Calculated properties

In experiments on ZnSe (F-43m), the electron mass is 0.14 m_e (298 K). LDA (VWN) predicts that cubic ZnSe has an effective mass of electrons of 0.08 mₑ.
DFT (PBEsol) predicts that SrSnS3 (Pnma) (+1.5% uniaxial strain along [100]) has an effective mass of electrons of 0.55 mₑ.
RPBE predicts that rhombohedral PbSnPSb (R3m) has an effective mass of electrons of 0.38 mₑ.
BLYP gives trigonal GeSiO4 (P-3m1) an effective mass of electrons of 0.52 mₑ.
PBEsol+D3 gives trigonal Mg2CdZn3O6 (P3m1) an effective mass of electrons of 0.25 mₑ.
revTPSS gives Ge3SiO8 (P2/m) (+2% biaxial strain in the (100) plane, other dimensions held) an effective mass of electrons of 0.22 mₑ.
PBEsol+U gives BaPbTi2O6 (Pmm2) (on the lattice of BaPbZr2O6) (remark: doubtful) an effective mass of electrons of 1.02 mₑ.
DFT (PBEsol) predicts that monoclinic Sc3InAl2N6 (Cm) has an effective mass of electrons of 0.29 mₑ.
DFT (PBE) predicts that monoclinic YSc2GaN4 (Cm) (in the YSc2InN4 lattice) (remark: doubtful) has an effective mass of electrons of 0.36 mₑ.
DFT (PBEsol) gives tetragonal Sr2HfTiO6 (P4/mmm) (under biaxial strain of +4.5% in the (110) plane, other dimensions fixed) an effective mass of electrons of 0.73 mₑ.
r2SCAN meta-GGA gives tetragonal Li2VNbO6 (P4/m) (in the Li2TaNbO6 lattice) (remark: doubtful) an effective mass of electrons of 0.53 mₑ.
DFT (PBEsol) predicts that cubic ZrSn5N8 (F-43m) has an effective mass of electrons of 0.13 mₑ.
PBE+SOC predicts that a sheet of InGaSe2 has an effective mass of electrons of 0.16 mₑ.
DFT (PBE) gives trigonal InGa2B3N6 (P3m1) (under 4.5 GPa pressure) an effective mass of electrons of 0.48 mₑ.
r2SCAN meta-GGA predicts that Ga3AlP3As (Cm) (+3% biaxial strain in the (001) plane) (remark: doubtful) has an effective mass of electrons of 0.22 mₑ.
DFT (PBEsol) gives orthorhombic SrGa2HfO6 (Imm2) an effective mass of electrons of 0.47 mₑ.